{"compound": "lone Zr adatom at a step of Mo(110) whose edge runs along a close-packed row", "method": "transition-state theory on r2SCAN+rVV10", "remark": "this method missed its lab check on barriers; the slab's magnetism may be an artefact", "hop frequency per pathway along the bottom of the step at 25 °C [s⁻¹]": 39000, "hop frequency per pathway along the bottom of the step at 100 °C [s⁻¹]": 1.4e+06, "hop frequency per pathway along the bottom of the step at 250 °C [s⁻¹]": 8.7e+07, "hop frequency per pathway along the bottom of the step at 400 °C [s⁻¹]": 8.4e+08}
{"compound": "adsorbed Mg monomer at a type-B step (triangular microfacet) on Rh(111)", "method": "transition-state theory on RPBE with PBEsol's prefactor", "remark": "the same calculation in r2SCAN+rVV10 missed its lab check on barriers", "hop frequency per pathway along the bottom of the step at 25 °C [s⁻¹]": 1.8e+08, "hop frequency per pathway along the bottom of the step at 100 °C [s⁻¹]": 1.2e+09, "hop frequency per pathway along the bottom of the step at 250 °C [s⁻¹]": 1.1e+10, "hop frequency per pathway along the bottom of the step at 400 °C [s⁻¹]": 3.7e+10}
{"compound": "a single Pd adatom at a B step (with a triangular microfacet) of Ag(111)", "method": "transition-state theory on r2SCAN+rVV10", "remark": "this method missed its lab check on barriers", "hop frequency per pathway along the bottom of the step at 25 °C [s⁻¹]": 160000, "hop frequency per pathway along the bottom of the step at 100 °C [s⁻¹]": 4.3e+06, "hop frequency per pathway along the bottom of the step at 250 °C [s⁻¹]": 1.8e+08, "hop frequency per pathway along the bottom of the step at 400 °C [s⁻¹]": 1.4e+09}
{"compound": "a single Sb adatom at a close-packed step of Nb(110)", "method": "transition-state theory on r2SCAN+rVV10 with PBEsol's prefactor", "remark": "this method missed its lab check on barriers; the slab's magnetism may be an artefact", "hop frequency per pathway along the bottom of the step at 25 °C [s⁻¹]": 140, "hop frequency per pathway along the bottom of the step at 100 °C [s⁻¹]": 16000, "hop frequency per pathway along the bottom of the step at 250 °C [s⁻¹]": 3.4e+06, "hop frequency per pathway along the bottom of the step at 400 °C [s⁻¹]": 6.7e+07}
{"compound": "lone Mg adatom at a step of Ir(100) whose edge runs along a close-packed row", "method": "transition-state theory on r2SCAN+rVV10", "remark": "this method missed its lab check on barriers", "hop frequency per pathway along the bottom of the step at 25 °C [s⁻¹]": 220000, "hop frequency per pathway along the bottom of the step at 100 °C [s⁻¹]": 6.6e+06, "hop frequency per pathway along the bottom of the step at 250 °C [s⁻¹]": 3.3e+08, "hop frequency per pathway along the bottom of the step at 400 °C [s⁻¹]": 2.8e+09}
{"compound": "lone Co adatom at a step of Ni(100) whose edge runs along a close-packed row", "method": "transition-state theory on r2SCAN+rVV10 with RPBE's prefactor", "remark": "this method missed its lab check on barriers", "hop frequency per pathway along the bottom of the step at 25 °C [s⁻¹]": 23000, "hop frequency per pathway along the bottom of the step at 100 °C [s⁻¹]": 1.1e+06, "hop frequency per pathway along the bottom of the step at 250 °C [s⁻¹]": 8.8e+07, "hop frequency per pathway along the bottom of the step at 400 °C [s⁻¹]": 1e+09}
{"compound": "isolated Bi adatom at the A step of stepped Au(111) (square microfacet)", "method": "transition-state theory on r2SCAN+rVV10", "remark": "this method missed its lab check on barriers", "hop frequency per pathway along the bottom of the step at 25 °C [s⁻¹]": 2900, "hop frequency per pathway along the bottom of the step at 100 °C [s⁻¹]": 180000, "hop frequency per pathway along the bottom of the step at 250 °C [s⁻¹]": 1.9e+07, "hop frequency per pathway along the bottom of the step at 400 °C [s⁻¹]": 2.5e+08}